DFT results

At the AM05 level, Lu5Sc3C6 in P1, triclinic (remark: doubtful: it includes the strain energy of another functional's geometry) shows an energy of mixing from Sc4C3 and Lu4C3 in the I-43d structure of 9.219 meV/atom.